Computed values

## Tb4Ga13 (space group Cmmm)
r2SCAN results
mean atomic volume: 20.1 A^3/atom

## NaTaWO6 (space group C2/c, #15)
HSE06 results
mean atomic volume: 13.3 A^3/atom

## FeAlCrO4 (space group Imma)
r2SCAN results
mean atomic volume: 10.0 A^3/atom

## KAlTe2 (space group Fdd2, #43)
r²SCAN+rVV10 results
mean atomic volume: 35.4 A^3/atom

## ScCuGaGe24Si32P5 (space group P1, #1), NSP calculation
r2SCAN results
mean atomic volume: 21.1 A^3/atom

## W4Si8N16F (space group P63/mmc, #194)
r2SCAN results
mean atomic volume: 10.6 A^3/atom

## Rb4Sc14Se14S7 (space group C2/m, #12)
r2SCAN results
mean atomic volume: 24.8 A^3/atom

## Zr5Ge4 (space group P63/mcm, #193)
r2SCAN results
mean atomic volume: 19.1 A^3/atom

## YBeAlO4 (space group Pnma, #62)
r2SCAN results
mean atomic volume: 10.4 A^3/atom

## CrFePt2 (space group P4/mmm, #123)
r2SCAN results
mean atomic volume: 14.2 A^3/atom

## RhIn2 (space group Fddd)
r2SCAN results
mean atomic volume: 19.8 A^3/atom

## MgHf4Nb6Sn4C8 (space group P2/m, #10)
r2SCAN results
mean atomic volume: 15.5 A^3/atom